Simulation summary

At the rev-vdW-DF2 level, Pb substituting for Sn in NbMoSn4 (I4/mcm) (1 in 16) (remark: doubtful: it includes the strain energy of another functional's geometry) shows a substitution energy of 0.6 eV.
At the r2SCAN level, the potassium sodium vanadium oxide KNa2VO4 (I-42m) (remark: doubtful) shows a hole mass (harmonic mean over directions) of 3.654 m_e.
At the HSE06 level, the (10-10) face of La3RhPt2In3 intermetallic (P-62m) (6.6 Å thick film) shows a work function of 2.7 eV.
According to PBEsol, the titanium ruthenium silicide TiRu4Si3 (Pmmm) has a shear modulus (Hill average) of 117.3 GPa, a Young's modulus (Hill average) of 307.0 GPa, a Poisson's ratio (Hill average) of 0.308, a longitudinal speed of sound in a polycrystal of 6.955 km/s, a transverse speed of sound in a polycrystal of 3.661 km/s and an elastic Debye temperature of 522.1 K.